{"compound": "Ga2MgSiP4", "space_group": "I-4", "method": "DFT-r2SCAN", "bulk modulus [GPa]": 83}